Simulation summary

Compound & Symmetry & Case & Theory & Remark & Result \\
\hline
an O vacancy near the interface of amorphous Al2O3 on amorphous InGa3Zn2O8 & - & 1.6 Å into the amorphous InGa3Zn2O8 from interface 2, at a site bonded to 1 Ga + 2 Zn & HSE06 & one site in one model; one charge is only metastable; the glass itself may hold the carrier; includes a wider rearrangement of the stack; a lower structure may be missing; this method missed its lab check; includes rebonding & mass-weighted displacement ΔQ between the charge states (+2/0) 22.2 amu^½ Å \\
low quartz (SiO$_{2}$) & - & Fe in an interstitial position, N↑ − N↓ equivalent to 3 μB at q = +1 and 4 μB at q = 0, higher-lying local minimum at q = +1 & DD-r2SCAN & - & mass-weighted displacement ΔQ between the charge states (+1/0) 14.66 amu^½ Å; largest displacement of an atom between the charge states (+1/0) 1.53 Å \\
monoclinic InGaZnO$_{4}$ & P2/m & Li-vacancy pair (Li$_{Zn}$–V$_{In}$), ordered cation arrangement, at the In site with 6 O nearest neighbours, mean distance 2.19 Å, net magnetization 2 μB in charge state 0 and 1 μB in charge state -1 & HSE06 & the same atoms are lower as another defect & mass-weighted displacement ΔQ between the charge states (0/-1) 3.00 amu^½ Å; largest displacement of an atom between the charge states (0/-1) 0.20 Å \\
wurtzite GaN & P6$_{3}$mc & Ga-on-N antisite defect, spin state with total moment 0 μB for defect charge +4 and 1 μB for defect charge +3 & HSE06 & one charge is never the lowest (negative U) & mass-weighted displacement ΔQ between the charge states (+4/+3) 2.97 amu^½ Å; largest displacement of an atom between the charge states (+4/+3) 0.23 Å \\
β-Ga$_{2}$O$_{3}$ & - & substitutional C impurity at the O site, O site in a shell of 3 Ga, mean radius 1.91 Å, charge states +4 and +3 with net moments of 0 μB and 1 μB respectively, the +4 state being metastable & DD-r2SCAN & it has rearranged away from the named sites; one charge is never the lowest (negative U); an unsure charge correction & mass-weighted displacement ΔQ between the charge states (+4/+3) 3.02 amu^½ Å; largest displacement of an atom between the charge states (+4/+3) 0.20 Å \\
monoclinic ZrO2 & P21/c & Cr on Zr's site, net spin 0 μB at charge +2 and 1 μB at charge +1 & HSE06 & the same atoms are lower as another defect; the spin is unsure & mass-weighted displacement ΔQ between the charge states (+2/+1) 3.14 amu^½ Å; largest displacement of an atom between the charge states (+2/+1) 0.40 Å \\
near-interfacial H_i defect in the SiO$_{2}$-on-4H-SiC(1-100) structure & - & d = 0.9 Å from interface 1 into a-SiO$_{2}$, bonding: 1 O (q = +1), 1 O (q = -1) & HSE06 & one site in one model; the H stays a proton, with its electrons on the stack's own atoms; this method missed its lab check; includes rebonding & mass-weighted displacement ΔQ between the charge states (+1/-1) 7.1 amu^½ Å \\
diamond cubic Si & Fd-3m & substitutional Cl, spin state with total moment 1 μB for defect charge +2 and 0 μB for defect charge +1 & HISS & the spin is unsure; may be a broken-symmetry spin state & mass-weighted displacement ΔQ between the charge states (+2/+1) 2.48 amu^½ Å; largest displacement of an atom between the charge states (+2/+1) 0.36 Å \\
β-Si3N4 & P63/m & Re on Si's site, net spin 2 μB at charge -5 and 1 μB at charge -6 & DD-r2SCAN & an unsure charge correction & mass-weighted displacement ΔQ between the charge states (-5/-6) 1.53 amu^½ Å; largest displacement of an atom between the charge states (-5/-6) 0.09 Å \\
m-HfO$_{2}$ & - & substitutional C impurity at the O site, O sublattice position coordinated by 3 Hf atoms, mean separation 2.08 Å, total spin magnetization 1 μB (charge state +3), 0 μB (charge state +2) & DD-r2SCAN & it has rearranged away from the named sites; one charge is never the lowest (negative U); the spin is unsure & mass-weighted displacement ΔQ between the charge states (+3/+2) 2.37 amu^½ Å; largest displacement of an atom between the charge states (+3/+2) 0.15 Å \\
an O vacancy near the interface of SiO2 on Si(001) (model 3) & - & 5.6 Å into the amorphous SiO2 from interface 1, at a site bonded to 2 Si & HSE06 & one site in one model; one charge is only metastable; not converged with the cell's size; this method missed its lab check; includes rebonding & mass-weighted displacement ΔQ between the charge states (+1/0) 15.4 amu^½ Å \\
monoclinic HfZrO$_{4}$ & Pc & substitutional Pt impurity at the Hf site, spin state with total moment 0 μB for defect charge 0 and 1 μB for defect charge -1 & r2SCAN & - & mass-weighted displacement ΔQ between the charge states (0/-1) 3.97 amu^½ Å; largest displacement of an atom between the charge states (0/-1) 0.45 Å \\
zinc-blende SiGe & F-43m & B on Ge's site next to a vacancy of Si, an ordered alloy, net spin 1 μB at charge 0 and 2 μB at charge -1 & r2SCAN & the spin is unsure & mass-weighted displacement ΔQ between the charge states (0/-1) 2.34 amu^½ Å; largest displacement of an atom between the charge states (0/-1) 0.15 Å \\
interstitial H in the Si$_{2}$N$_{2}$O/Si(001) interface region & - & z = 4.5 Å into a-Si$_{2}$N$_{2}$O (z = 0 at interface 2), nearest bonded atoms 1 N at q = +1 and 2 Si at q = -1 & HSE06 & one site in one model; one charge is only metastable; its depth differs with its charge; this method missed its lab check; includes rebonding & mass-weighted displacement ΔQ between the charge states (+1/-1) 8.5 amu^½ Å \\
4H-SiC & P6$_{3}$mc & substitutional Be impurity at the Si site, Si_h site, net magnetic moment 1 μB when the charge is -1 and 0 μB when it is -2 & r2SCAN & - & mass-weighted displacement ΔQ between the charge states (-1/-2) 1.03 amu^½ Å; largest displacement of an atom between the charge states (-1/-2) 0.22 Å \\
interstitial H in the Si$_{4}$O$_{5}$N$_{2}$/Si(001) interface region & - & d = 0.5 Å from interface 1 into a-Si$_{4}$O$_{5}$N$_{2}$, bonding: 1 Si (q = +1), 1 Si (q = -1) & HSE06 & one site in one model; includes a wider rearrangement of the stack; not converged with the cell's size; this method missed its lab check; includes rebonding & mass-weighted displacement ΔQ between the charge states (+1/-1) 7.2 amu^½ Å \\